compound & symmetry & theory & result \\
\hline
HfZrCo2 & Fm-3m & r2SCAN & mean Bader charge (Hf) 1.33 e; mean Bader charge (Zr) 1.39 e; mean Bader charge (Co) -1.36 e \\
NaBa$_3$Nd$_3$Si$_6$O$_{20}$ & Ama2 & r2SCAN & elastic constant (C11) 175 GPa; elastic constant (C12) 70.9 GPa; elastic constant (C13) 54.6 GPa; elastic constant (C22) 147 GPa; elastic constant (C23) 59.5 GPa; elastic constant (C33) 144 GPa \\
TaAlSi & Fdd2 & r2SCAN & nearest neighbours (Al–Si) 2.61 Å; nearest neighbours (Ta–Si) 2.63 Å \\
Zr$_4$CoAg & P4/mcc & r2SCAN & formation energy -0.09 eV/atom \\
Ho$_5$Pd$_2$In$_4$ & Pbam & r2SCAN & volume 23.8 Å³/atom \\
BaZnSnSb2 & Cmc21 & r2SCAN+rVV10 & shear modulus 21.4 GPa; Young's modulus 53.9 GPa; Poisson ratio 0.26; density 6.03 g/cm³; hydrostatic bulk modulus 34.2 GPa; universal anisotropy index 1.1 \\
BaY(BO$_3$)$_2$ & R$\bar{3}$ & r2SCAN & plasma frequency 1.01 eV; rms Fermi velocity 0.98 ×10⁵ m/s; resistivity times mean free path 51.2 ×10⁻¹⁶ Ω m²; lowest plasma frequency 0.60 eV; highest plasma frequency 1.16 eV; resistivity times mean free path along best axis 39.7 ×10⁻¹⁶ Ω m² \\
Rb$_2$PbMgBr$_6$ & P2$_1$/c & r2SCAN+rVV10 & formation energy -1.63 eV/atom \\